DFT results

low-density amorphous InGaZnO4 (5.53 g/cm³), O atom (bonded to 1 In, 1 Ga and 1 Zn; 3.92 Å from the defect) at interstitial H (charge -1; as H on metal; nearest metals Ga at 1.6 Å, Zn at 2.0 Å, Ga at 2.6 Å, Zn at 3.1 Å and In at 3.2 Å) by LAK on r2SCAN geometries (remark: such values missed their lab check; a learned potential made the glass; usually not the lowest form at this charge) → C_Q (e²qQ/h) of ¹⁷O 4.63 MHz
non-crystalline SiO2 carrying 4.1 Si-CH3 moieties per nm², etch step (*O)2Si(CH3)2 + HF(g) → (*O)SiF(CH3)2 + *OH (HF breaking the Si-O back bond), at the Si atom initially bonded to two O (1.64, 1.65 Å) and two C (1.84, 1.85 Å), 1.65 Å bond cleaved, 1.45 nm² surface cell by transition-state theory on r2SCAN+rVV10 (remark: this method missed its lab check on barriers; may include the release of crowding strain; one patch of a glass that a learned potential made; one site of one small amorphous model) → log10 reaction rate (s⁻¹ per free site, from gas, 1 Torr, 25 °C) -11.7, log10 reaction rate (s⁻¹ per free site, from gas, 1 Torr, 250 °C) -5.6, log10 reaction rate (s⁻¹ per free site, from gas, 1 Torr, 600 °C) -2.3, log10 of the rate constant in s⁻¹ for reaction from the adsorbed state at 25 °C -9.2, log10 of the rate constant in s⁻¹ for reaction from the adsorbed state at 250 °C -0.3, log10 of the rate constant in s⁻¹ for reaction from the adsorbed state at 600 °C 4.4